First-principles data

Formula; Symmetry; Case; Functional; Remark; Formation enthalpy [eV]
GeSc2SeTe3; -; neutral vacant Te site (Va_{Te}) (site 2 of 3) in a sheet, 28-atom cell, from the pure elements; PBEsol; -; 3.4
MoSSe; P-3m1, trigonal; neutral Se-on-Mo antisite (Se_{Mo}), 24-atom cell, from the pure elements; LDA; doubtful: it includes the strain energy of another functional's geometry; 5.5
ZrPbS2F2; -; neutral Zr-on-Pb antisite (Zr_{Pb}) in a sheet, 24-atom cell, from the pure elements; PBEsol; -; -0.5
AlGa2In2As5; R3m, rhombohedral; neutral As-on-Ga antisite (As_{Ga}) (site 2 of 2), 40-atom cell, from the pure elements; PET-OMat-S (machine-learned potential); -; 1.6
α-stannous oxide; P4/nmm, tetragonal; neutral Li interstitial (Li_{i}), under -0.75% of biaxial strain in the (001) plane, 32-atom cell, O-rich; vdW-DF; doubtful: it includes the strain energy of another functional's geometry; 0.2
MoWS3Se; P3m1, trigonal; neutral vacant Se site (Va_{Se}), 24-atom cell, from the pure elements; MACE-MPA-0 (machine-learned potential); doubtful: it includes the strain energy of another functional's geometry; 2.0
TiZr2HfSi4; Pm, monoclinic; neutral vacant Ti site (Va_{Ti}), 32-atom cell, from the pure elements; SevenNet-0 (machine-learned potential); -; 2.8
ZrHfN2; P-6m2, hexagonal; neutral Zr-on-Hf antisite (Zr_{Hf}), 36-atom cell, from the pure elements; PET-MAD-S 1.6 (machine-learned potential); -; -0.1